According to r²SCAN, GdPdTl [P-62m] has a rigidity modulus of 30 GPa and a tensile modulus of 82 GPa.

According to r²SCAN, AlTaZrB6 [P-6m2, no. 187] has a rigidity modulus of 197 GPa and a tensile modulus of 470 GPa.

At the r²SCAN level, Be2NiTaB2 [Cmmm, no. 65] shows a rigidity modulus of 168 GPa and a tensile modulus of 407 GPa.

At the r²SCAN+rVV10 level, Si2B3O4S3 [C2/m, no. 12] shows a rigidity modulus of 40 GPa and a tensile modulus of 97 GPa.

At the r²SCAN+rVV10 level, Pb2Hg2AuRb3 [C2/m, no. 12] shows a rigidity modulus of 8 GPa and a tensile modulus of 21 GPa.

According to r²SCAN, AuLi3S2 [Ibam, no. 72] has a rigidity modulus of 21.9 GPa and a tensile modulus of 56 GPa.

At the r²SCAN level, Li4Rb2Te3 [I4/mmm, no. 139] shows a rigidity modulus of 13 GPa and a tensile modulus of 33 GPa.

According to r²SCAN, IrOs2CoRe4 [Amm2, no. 38] has a rigidity modulus of 235 GPa and a tensile modulus of 587 GPa.

At the PBE level, BiPd2Mg [Fm-3m, no. 225] shows a rigidity modulus of 22 GPa and a tensile modulus of 62 GPa.

At the r²SCAN level, Mo2W9Ta7 [P-3m1, no. 164] shows a rigidity modulus of 108 GPa and a tensile modulus of 286 GPa.

According to PBE, CoTaB2 [Pnma, no. 62] has a rigidity modulus of 202.6 GPa and a tensile modulus of 495 GPa.

At the r²SCAN level, Cu6LaCa2 [P6/mmm, no. 191] shows a rigidity modulus of 20 GPa and a tensile modulus of 53 GPa.

According to PBE, Os4BaB4 [P4_2/n, no. 86] has a rigidity modulus of 99 GPa and a tensile modulus of 260 GPa.

At the r²SCAN level, RuCaSi [P4/nmm, no. 129] shows a rigidity modulus of 48 GPa and a tensile modulus of 119 GPa.

According to r²SCAN+rVV10, Na5LiBi2 [P4/nmm] has a rigidity modulus of 14 GPa and a tensile modulus of 35 GPa.

According to r²SCAN, Zr6FeTe2 [P-62m] has a rigidity modulus of 60 GPa and a tensile modulus of 154 GPa.